First-principles data

- an adlayer of atomic C on N/Ti-terminated TiN(100), 1.07 nm² cell: rev-vdW-DF2 (remark: not checked against measurements; the surface itself rearranges; at best metastable in rev-vdW-DF2) average formation energy per adsorbate with respect to CH₄ and H₂ gases, 7.5 adsorbates/nm² 3.38 eV
- bromine adatom layer on the silicon-terminated NbSi₂(10-12) surface, supercell area of 1.53 nm²: RPBE//rev-vdW-DF2 (remark: not checked against measurements; the surface itself rearranges) average formation energy per adsorbate with respect to Br₂ gas, 6.5 adsorbates/nm² -1.43 eV, average formation energy per adsorbate with respect to Br₂ gas, 7.8 adsorbates/nm² -1.25 eV, average formation energy per adsorbate with respect to Br₂ gas, 9.1 adsorbates/nm² -1.06 eV